Computed values

Ba6RhP2I3 (#12) was studied in r²SCAN+rVV10, where its Rh-site Vzz equals -0.66 ×10²¹ V/m², its ηQ(Rh) equals 0.01, its P-site Vzz equals 1.51 ×10²¹ V/m² and its ηQ(P) equals 0.01. BaCuBiSb (P4/nmm) was studied in r²SCAN+rVV10, where its Sb-site Vzz equals 6.27 ×10²¹ V/m², its ηQ(Sb) equals 0.00, its abs(CQ) for Sb equals 82.3 MHz and its highest ν_NQR(Sb) equals 24.7 MHz. C14H17Cl3CuN2O2 (#2) was studied in r²SCAN+rVV10, where its Cu-site Vzz equals -4.66 ×10²¹ V/m², its ηQ(Cu) equals 0.30, its abs(CQ) for Cu equals 24.8 MHz and its highest ν_NQR(Cu) equals 12.6 MHz. Within DFT (r2SCAN), Y10Ge3Sb3 (#189) is found to have a Ge-site Vzz of 6.45 ×10²¹ V/m², a ηQ(Ge) of 0.15, an abs(CQ) for Ge of 30.6 MHz, a highest ν_NQR(Ge) of 5.09 MHz, a Sb-site Vzz of 9.11 ×10²¹ V/m² and a ηQ(Sb) of 0.22. LaCu2Sb2O4Te2 (#139) was studied in r²SCAN+rVV10, where its O-site Vzz equals 9.15 ×10²¹ V/m², its ηQ(O) equals 0.77, its abs(CQ) for O equals 5.66 MHz, its highest ν_NQR(O) equals 1.56 MHz, its Te-site Vzz equals -6.07 ×10²¹ V/m² and its ηQ(Te) equals 0.00. Within r²SCAN+rVV10, LiPbLaSe3 (#11) is found to have a Li-site Vzz of 0.042 ×10²¹ V/m², a ηQ(Li) of 0.67, an abs(CQ) for Li of 0.041 MHz, a highest ν_NQR(Li) of 0.022 MHz, a Pb-site Vzz of -11.4 ×10²¹ V/m² and a ηQ(Pb) of 0.02. Within DFT (r2SCAN), CeNiSn (#62) is found to have a Ni-site Vzz of 2.53 ×10²¹ V/m², a ηQ(Ni) of 0.75, an abs(CQ) for Ni of 9.91 MHz, a highest ν_NQR(Ni) of 5.39 MHz, a Sn-site Vzz of 5.13 ×10²¹ V/m² and a ηQ(Sn) of 0.71. Sc6GaTe3S2 (C2/m) was studied in DFT (r2SCAN), where its Ga-site Vzz equals 0.86 ×10²¹ V/m², its ηQ(Ga) equals 0.24, its abs(CQ) for Ga equals 3.55 MHz, its highest ν_NQR(Ga) equals 1.79 MHz, its S-site Vzz equals -0.57 ×10²¹ V/m² and its ηQ(S) equals 0.17.